Q: What does B2GP-PLYP-D3(BJ)//ωB97X-D3(BJ) give for gaseous RuMe2⁺ (quartet, cation of: dimethylruthenium) (remark: the doublet is spin-contaminated, so the true gap may differ much)?
A: The electronic energy of the doublet relative to the quartet is 0.51 eV.

Task: estimate the B2GP-PLYP-D3(BJ)//ωB97X-D3(BJ) result for gaseous Nb(NEt2)2 (name: bis(diethylamido)niobium) (remark: the doublet is spin-contaminated, so the true gap may differ much).
Answer: electronic energy of the doublet relative to the quartet 0.41 eV

Task: estimate the PBE0-D3(BJ)//ωB97X-D3(BJ) result for gaseous Rh(OH)2 (name: dihydroxorhodium) (remark: the doublet is spin-contaminated, so the true gap may differ much).
Answer: electronic energy of the doublet relative to the quartet 0.27 eV

Q: What does ωB97M-V//ωB97X-D3(BJ) give for gaseous WH2F2⁻ (quartet, anion of: difluorodihydridotungsten) (remark: a ground state's spin is unsure)?
A: The electronic energy of the doublet relative to the quartet is 0.09 eV.

Task: estimate the B2GP-PLYP-D3(BJ)//ωB97X-D3(BJ) result for gaseous Ir(OH)⁻ (quartet, anion of: hydroxoiridium) (remark: a ground state's spin is unsure).
Answer: electronic energy of the doublet relative to the quartet 0.09 eV

Task: estimate the B2GP-PLYP-D3(BJ)//ωB97X-D3(BJ) result for gaseous WOF (name: fluorooxotungsten) (remark: the doublet is spin-contaminated, so the true gap may differ much).
Answer: electronic energy of the doublet relative to the quartet 0.44 eV

Task: estimate the r2SCAN-D4//ωB97X-D3(BJ) result for gaseous WCl2Br (name: bromodichlorotungsten) (remark: the doublet is spin-contaminated, so the true gap may differ much).
Answer: electronic energy of the doublet relative to the quartet 0.43 eV

Task: estimate the PBE0-D3(BJ)//ωB97X-D3(BJ) result for gaseous MoCl2(NCMe)2⁺ (quartet, cation of: bis(acetonitrile)dichloromolybdenum).
Answer: electronic energy of the doublet relative to the quartet 0.33 eV